{"compound": "rhombohedral Ca₂LaO₆Sb", "space_group": "R3̄", "method": "DFT-r2SCAN", "electron density of states mass [m_e]": 0.59, "effective density of conduction states at 300 K [per cm³]": 1.1e+19, "distance to the next conduction band [eV]": 0.60, "hole mass [m_e]": 3.9, "hole density of states mass [m_e]": 8.0, "effective density of valence states at 300 K [per cm³]": 5.7e+20}
{"compound": "tetragonal B₂HfRu₅V₂", "space_group": "P4/mbm", "method": "DFT-r2SCAN", "net moment [μB/atom]": 0.00}